Computed values

tetragonal Ir₃Ge (iridium germanide) in I4/mcm, No. 140 | MS0 | density of states within about 0.4 eV of the Fermi level: 0.595 states/eV per atom
LaZnGa3 in I4mm | PBEsol | density of states within about 0.4 eV of the Fermi level: 0.269 states/eV per atom
tetragonal Ti₅Se₄ (titanium selenide) in I4/m, No. 87, Fe incorporated on the Ti sublattice (12-fold site), 1 of 15 replaced | r2SCAN+rVV10 | density of states within about 0.4 eV of the Fermi level: 0.653 states/eV per atom | spin polarisation near the Fermi level: -0.83 % | net spin moment of the cell: 1.81 μB | largest spin moment on one atom: 2.614 μB
monoclinic intermetallic Ba₃Pd₂Ag₇ in C2/m, No. 12, neutral Pd vacancy defect, 36-atom supercell | HSE06 | density of states within about 0.4 eV of the Fermi level: 0.383 states/eV per atom
cubic intermetallic RhNiCuZn in F4̄3m, No. 216 | AM05 | density of states within about 0.4 eV of the Fermi level: 1.323 states/eV per atom
rhombohedral intermetallic Ru₃PtGa₄ in R3̄m, No. 166, neutral Pt vacancy defect, 32-atom supercell | OFR2 | density of states within about 0.4 eV of the Fermi level: 0.436 states/eV per atom
ZrTi2PtSi4 in Pm, Ag substituting for Pt, 1 in 4 | PBEsol | density of states within about 0.4 eV of the Fermi level: 0.583 states/eV per atom
cubic Sr₂MoAlO₆ (strontium molybdenum aluminum oxide) in Fm3̄m, No. 225 | mBEEF | density of states within about 0.4 eV of the Fermi level: 0.282 states/eV per atom | spin polarisation near the Fermi level: 97.80 % | largest spin moment on one atom: 0.908 μB